First-principles data

* amorphous SiO$_{2}$ with 4.1 OH/nm², inhibitor layer of phenol (bound by phenol + OH* → C6H5O* + H2O), surface cell area 1.45 nm²: rev-vdW-DF2//r2SCAN+rVV10 (remark: r2SCAN+rVV10 missed its lab check on layers' densities and losses; one patch of a glass that a learned potential made; the slab has a lower form; this layer may not form) saturation coverage (until sites run out or further molecules gain over 0.7 eV less than the first) 4.1 molecules per nm²
* non-crystalline InGaZnO$_{4}$ formed by cooling at 3 kelvin per picosecond, nearest metal to an H on metal at interstitial H (charge -1): LAK ΔSCF on r2SCAN geometries (remark: not checked against measurements; a learned potential made the glass; without the cell's charged background, about 0.2 eV higher per unit of positive charge; some sites include a lasting rearrangement of the glass; most sites probably have a lower form) core-level Ga 2p binding-energy shift (relative to its element's mean in the defect-free film, mean over 6 sites where that is Ga) -0.25 eV, core-level Ga 2p binding-energy shift (relative to its element's mean in the defect-free film, lowest of 6 sites where that is Ga) -0.42 eV, core-level Ga 2p binding-energy shift (relative to its element's mean in the defect-free film, highest of 6 sites where that is Ga) -0.09 eV
* 1 ML H(fcc)/Ru(0001), C atom (in C8H25MoN4; bonded to 3 H and N; one of 8 alike) of reacted Mo(NMe2)4 (turned into C8H25MoN4 (with H from the slab, on Ru)), adsorbed at a surface density of 0.99 × 10¹⁴ per cm²: r2SCAN+rVV10 (remark: other products may be lower) shortest bond length C-H 1.09 Å, longest bond length C-H 1.10 Å, bond length C-N 1.45 Å, height above the adsorbate-free surface's top heavy atom 3.5 Å
* bare m-HfO$_{2}$($\bar{1}$11) surface, B atom (in B2H6; bonded to 4 H, and to Hf of the surface) of reacted B2H6 (rearranged), adsorbed at a surface density of 0.76 × 10¹⁴ per cm²: HSE06 ΔSCF on r2SCAN+rVV10 geometries (remark: its lab check passed, but had no case like this; other products may be lower) core-level B 1s binding energy (from the vacuum level of the adsorbate-free surface, calibrated to one measured line) 193.47 eV
* gaseous InHEt, name: ethylhydridoindium: ωB97X-D3(BJ) zero-point energy 1.879 eV